- CaPd$_2$PAs in I4mm, tetragonal: GGA-PBEsol volume 17 Å³/atom
- La$_4$PtCu$_3$ in Pmm2, orthorhombic: vdW-DF2 volume 28 Å³/atom
- W3SiGe5 in C2: PET-OMAD-S (machine-learned potential) volume 15 Å³/atom
- ZrTiCu in Cm, monoclinic: r²SCAN volume 17 Å³/atom
- Ce$_3$YRh$_4$P$_4$ in C2, monoclinic: HSE06 volume 19 Å³/atom
- In3NAsSb in Cm: GGA-PBEsol volume 25 Å³/atom
- LiSbO$_2$ in P4/nmm, tetragonal: r²SCAN volume 13 Å³/atom
- Ir$_2$CoGe$_4$ in C2/m, monoclinic: SevenNet-l3i5 (machine-learned potential) volume 16 Å³/atom